Simulation summary

crystal; symmetry; system; method; Ga off-centering distance d_off [Å]
rutile SnO2; P42/mnm; Ga on Sn's site, charge +1; r²SCAN; 0.33